Calculated properties

Formula	System	Functional	Remark	Result
α-cristobalite SiO2(101) with 4.9 Q³ silanols per nm²	reaction Mo(PhEt)2 → Mo(PhEt)* + PhEt (Mo(PhEt)2 = bis(ethylbenzene)molybdenum), slab cell with a surface area of 1.63 nm²	ωB97M-V//r2SCAN+rVV10	not checked against measurements	reaction energy between isolated reactants and isolated products 2.34 eV
amorphous HfO2 surface bearing 6.7 OH groups per nm²	reaction HfCl4 → HfCl3* + Cl* at a full inhibitor layer of FC6H4NH2 (bound by FC6H4NH2 + OH* → C6H5NF* + H2O; 3.3 per nm²), in-plane cell area 1.19 nm², pressure of the gas 10 Pa	transition-state theory on optB88-vdW//r2SCAN+rVV10	not checked against measurements; from a constrained structure, not a true saddle; one patch of a glass that a learned potential made; the top may be a constrained point on the way into the layer; the top of the way in, as none of the reaction's own was located; with estimated vibrations	log10 of the rate constant from the adsorbed state in s⁻¹ at 250 °C 3.6
(2×1)-O/Mo(110) with 1/2 ML of O at 3-fold sites	bis(ethylcyclopentadienyl)ruthenium adsorbed on a full inhibitor layer of aniline (bound by aniline → C6H6N* + ½ H2; 3.9 per nm²), slab cell with a surface area of 1.82 nm²	transition-state theory on optB88-vdW//r2SCAN+rVV10	not checked against measurements; with estimated vibrations	Arrhenius activation energy for molecular desorption (250 °C) 0.75 eV; log10 of the first-order rate constant for molecular desorption in s⁻¹ at 150 °C 9.3; log10 of the first-order rate constant for molecular desorption in s⁻¹ at 250 °C 11.0; log10 of the first-order rate constant for molecular desorption in s⁻¹ at 350 °C 12.2
bare Ru(0001)	reaction RuO4 → RuO4* (between the inhibitors) at a full inhibitor layer of butanoic acid (bound by nPrCOOH → C4H7O2* + ½ H2; 6.3 per nm²), less one molecule per cell,, 1.57 nm² cell	rev-vdW-DF2//r2SCAN+rVV10	not checked against measurements; its electronic state is in doubt; the inhibitors move aside, over an unknown barrier	energy of the adsorbed products relative to the separated reactants -3.95 eV
bare TiN(100)	reaction [C6H6N]* + Mo(MeCp)(CO)2(NO) → [C6H6N]Mo(MeCp)(CO)(NO)* + CO (Mo(MeCp)(CO)2(NO) = dicarbonyl(methylcyclopentadienyl)(nitrosyl)molybdenum) at a full inhibitor layer of aniline (bound by aniline → C6H6N* + ½ H2; 4.5 per nm²), 1.78 nm² cell, gas at 10 Pa	transition-state theory on r2SCAN+rVV10	not checked against measurements; from a constrained structure, not a true saddle; its electronic state is in doubt; the final products' energy is unknown; with estimated vibrations	log10 of the net turnover frequency in s⁻¹ at 150 °C, neglecting competing reactions -47.1; log10 of the net turnover frequency in s⁻¹ at 250 °C, neglecting competing reactions -38.8; log10 of the net turnover frequency in s⁻¹ at 350 °C, neglecting competing reactions -33.1
amorphous Al2O3 carrying chemisorbed O-Ru(EtCp)* (from Ru(EtCp)(dmpd) + O-H*, Hdmpd eliminated), 7.2 OH per nm²	reaction Ru(EtCp)* + H2 → RuH(EtCp)* + H* (with that H on an atom that held the fragment), in-plane cell area 1.11 nm², pressure of the gas 10 Pa	transition-state theory on optB88-vdW//r2SCAN+rVV10	not checked against measurements; a bond of the adsorbed molecule is much longer than in the gas; one patch of a glass that a learned potential made; the slab has a lower form	Arrhenius activation energy for reaction from the adsorbed state (250 °C) 0.77 eV; log10 of the rate constant from the adsorbed state in s⁻¹ at 250 °C 5.7; log10 of the forward rate per site in s⁻¹ at 250 °C, ignoring the reverse reaction -4.7
clean Cu(111)	reaction Hf(OiPr)4 → C12H27HfO4* + H* (by C-H scission; Hf(OiPr)4 = tetraisopropoxohafnium) at a full inhibitor layer of acetic acid (bound by AcOH → C2H3O2* + ½ H2; 6.7 per nm²), in-plane cell area 1.48 nm², pressure of the gas 10 Pa	transition-state theory on r2SCAN+rVV10	not checked against measurements; the inhibitors move aside, over an unknown barrier; with estimated vibrations	Arrhenius activation energy for reaction from the adsorbed state (250 °C) 2.52 eV; log10 of the frequency factor for reaction of the adsorbed molecule in s⁻¹ at 250 °C 12.5; log10 of the rate constant from the adsorbed state in s⁻¹ at 250 °C -11.8; log10 of the reactive sticking probability at 250 °C -24.8
clean W(110)	reaction [C4H12NSi]* + MoCp2H2 → H* + [C4H12NSi]MoH(C5H5)2* (MoCp2H2 = bis(cyclopentadienyl)dihydridomolybdenum) at a full inhibitor layer of bis(dimethylamino)dimethylsilane (bound by SiMe2(NMe2)2 → SiC4H12N* + C2H6N*; 1.3 per nm²), in-plane cell area 1.48 nm², pressure of the gas 10 Pa	transition-state theory on rev-vdW-DF2//r2SCAN+rVV10	not checked against measurements; from a constrained structure, not a true saddle; other bonds change too; with estimated vibrations	log10 of the net turnover frequency in s⁻¹ at 150 °C, neglecting competing reactions -25.4; log10 of the net turnover frequency in s⁻¹ at 250 °C, neglecting competing reactions -20.8; log10 of the net turnover frequency in s⁻¹ at 350 °C, neglecting competing reactions -17.5
(0001) surface of wurtzite CoO bearing 5.7 bridging OH groups per square nanometre, representing cobalt native oxide	reaction [C2H5O]* + Hf(NMe2)4 → NMe2* + [C2H5O]Hf(NMe2)3 (Hf(NMe2)4 = tetrakis(dimethylamido)hafnium) at a full inhibitor layer of ethanol (bound by EtOH + OH* → C2H5O* + H2O; 5.7 per nm²), less one molecule per cell,, in-plane cell area 1.40 nm², pressure of the gas 10 Pa	transition-state theory on HSE06-D3(BJ)//r2SCAN+rVV10	not checked against measurements; from a constrained structure, not a true saddle; in the adsorbed product the ligand only bridges to the surface; other bonds change too; with estimated vibrations	log10 of the back-reaction rate constant in s⁻¹ at 250 °C 6.8
a-Si3N4 surface bearing 4.3 NH2 groups and 4.3 NH groups per nm²	reaction NH2* + APTES → C9H22NO3Si* + NH3 (APTES = (3-aminopropyl)triethoxysilane), in-plane cell area 1.16 nm², pressure of the gas 10 Pa	transition-state theory on r2SCAN+rVV10	this method missed its lab check on sticking probabilities; a higher saddle may lie on the way; crowded by its periodic images; its edge-sharing tetrahedra may be unusually reactive; one patch of a glass that a learned potential made; the slab has a lower form	log10 of the net turnover frequency in s⁻¹ at 150 °C, neglecting competing reactions -9.0; log10 of the net turnover frequency in s⁻¹ at 250 °C, neglecting competing reactions -8.0; log10 of the net turnover frequency in s⁻¹ at 350 °C, neglecting competing reactions -7.4; log10 of the net turnover frequency in s⁻¹ at 450 °C, neglecting competing reactions -6.9
bare Co(0001)	reaction Ru(tmm)(CO)3 → C7H5O3Ru* + H* (by C-H scission; Ru(tmm)(CO)3 = tricarbonyl(trimethylenemethane)ruthenium) at a full inhibitor layer of butanal (bound by butanal → C4H7O* + ½ H2; 6.1 per nm²), less one molecule per cell,, 1.47 nm² cell, gas at 10 Pa	transition-state theory on optB88-vdW//r2SCAN+rVV10	not checked against measurements; an unconfirmed saddle; assumes that the H is carried off; the inhibitors move aside, over an unknown barrier; the reference layer relaxed to a lower form; the top may be a constrained point on the way into the layer; with estimated vibrations	log10 of the net turnover frequency in s⁻¹ at 150 °C, neglecting competing reactions -19.0; log10 of the net turnover frequency in s⁻¹ at 250 °C, neglecting competing reactions -15.6; log10 of the net turnover frequency in s⁻¹ at 350 °C, neglecting competing reactions -13.3